A Zn atom (with a share of the trapped electrons; neighbours O at 1.85, 1.88 and 1.95 Å; nearest metal In at 2.89 Å; 3.29 Å from the defect) at an O vacancy (charge 0; the missing O was bonded to 2 Ga and 1 Zn; nearest metals In at 2.1 Å, Zn at 2.1 Å, Ga at 2.2 Å, Ga at 2.9 Å and In at 3.2 Å) in amorphous InGaZnO4 was studied in DFT (r2SCAN) (remark: not checked against measurements; a learned potential made the glass; with the core hole its sign may differ), where its initial-state chemical shift of the Zn 1s binding energy from its mean in the defect-free film equals 0.66 eV and its ΔEB(Zn 1s, initial state) with respect to the same site in the defect-free cell equals 0.46 eV.